Calculated properties

When the band of the antisymmetric C-H stretch of CH2 bonded to C and Si (mixed with the antisymmetric C-H stretch of CH2 bonded to two C; one mode per cell) at the reacting site after the step Si-H* + Si(nPr)Cl3 → Si-Si(nPr)Cl2* + HCl on Si(100)-(2×1), with one H on each dimer atom (1.2 nm² cell) is calculated with PBEsol (remark: not checked against measurements; the product may have lower forms), the infrared intensity (per cell, field normal to the surface) is 0.6 km/mol. When the band of the bend of CH bonded to two C and Hf (mixed with the bend of OH bonded to Si; the 5th highest in wavenumber of 6 such; 3 modes per cell) at the reacting site after the step O-Hf(C5H5)(NMe2)2* → O-HfH(C5H5)(NMe2)* + MeN=CH2 (earlier: HfCp(NMe2)3 binds at O-H and loses NMe2 as HNMe2) on (101)-oriented alpha-cristobalite SiO₂ with 4.9 Q3 Si-OH surface sites per nm² (in-plane cell area of 1.6 nm²) is calculated with PBEsol (remark: not checked against measurements; the product may have lower forms; rough, from few k-points), the infrared intensity (per cell, summed over both in-plane directions) is 210 km/mol. When the band of the O-H stretch of OH bonded to Hf (one mode per cell) at the reacting site before the step O-H* + SiMe2(NMe2)2 → O-SiMe2(NMe2)* + HNMe2 on HfO₂(1̄11) (monoclinic, hydroxylated, terminal OH 2.3/nm², bridging OH 2.3/nm²) (in-plane cell area of 1.3 nm²) is calculated with rev-vdW-DF2 (remark: not checked against measurements), the infrared intensity (per cell, field normal to the surface) is 12 km/mol. When the band of the bend of OH bonded to two Al (the 4th highest in wavenumber of 4 such; one mode per cell) at the reacting site before the step O-H* + SiMe3Cl → O-SiMe3* + HCl on hydroxylated α-Al2O3(0001), with 15.3 bridging OH per nm² (1.4 nm² cell) is calculated with r²SCAN+rVV10 (remark: not checked against measurements; less sure, as it couples to atoms that were held), the infrared intensity (per cell, field normal to the surface) is 3.6 km/mol. We ran r²SCAN+rVV10 on the band of the rock of CH3 bonded to N (the higher in wavenumber of 2 such; 3 modes per cell) at the reacting site after the step O-H* + Hf(NEtMe)4 → O-Hf(NEtMe)3* + HNEtMe on Ge(100)-(2×1) with 0.5 ML OH and 0.5 ML H (one of each on every dimer, OH all on one side of the row) (in-plane cell area of 1.3 nm²) (remark: not checked against measurements; this method's intensities are noisy on Si and Ge, and weak ones by twofold or more; the product may have lower forms) and found that its infrared intensity (per cell, field normal to the surface) is 8.3 km/mol. When the band of the antisymmetric N-H stretch of weakly hydrogen-bonded NH2 bonded to Si (4 modes per cell) at the reacting site after the step N-H* + MoF6 → N-MoF5* + HF on β-Si₃N₄(0001) with 6.0 NH₂/nm² and 6.0 NH/nm² (in-plane cell area of 1.5 nm²) is calculated with r²SCAN+rVV10 (remark: not checked against measurements; the product may have lower forms), the infrared intensity (per cell, field normal to the surface) is 14 km/mol. When the band of the torsion of OH bonded to Sn (3 modes per cell) on hydroxylated rutile SnO2(110), with 4.7 terminal OH and 4.7 bridging OH per nm² (in-plane cell area of 1.3 nm²) is calculated with PBEsol (remark: not checked against measurements; rough, from few k-points), the infrared intensity (per cell, summed over both in-plane directions) is 500 km/mol. When the band of the O-H stretch of weakly hydrogen-bonded OH bonded to Si (one mode per cell) at the reacting site after the step O-H* + SiMe3(NMe2) → O-SiMe3* + HNMe2 on 4H-SiC(0001), with one OH on each top Si atom (1.0 nm² cell) is calculated with PBEsol (remark: not checked against measurements; an idealized termination; the product may have lower forms; rough, from few k-points), the infrared intensity (per cell, summed over both in-plane directions) is 240 km/mol.